First-principles data

Formula; Space group; System; Theory; Remark; Result
Nb2N; P-31m; Rh on Nb's site; optB86b-vdW on r²SCAN geometries; not checked against measurements; dissolution energy of Rh with elemental bulk Rh and Nb as reference states 2.13 eV
PtAl2; Fm-3m; Sb on Al's site; DFT (r2SCAN); not checked against measurements; dissolution energy of Sb with elemental bulk Sb and Al as reference states 1.02 eV
ZrSi2; No. 63; lithium substitutional on silicon (Li(Si)), the lowest of the inequivalent sites; DFT (r2SCAN); not checked against measurements; dissolution energy of Li with elemental bulk Li and Si as reference states 0.24 eV
Ta2C; No. 164; F bound to the Ta vacancy, F next to 3 Ta, including the vacancy's formation, F taken from F2 gas, removed Ta referred to the pure element; RPBE on rescaled r²SCAN geometries; not checked against measurements; "solution energy without ZPE correction 1.93 eV; zero-point-corrected dissolution energy (zero-point term from r²SCAN) 1.97 eV"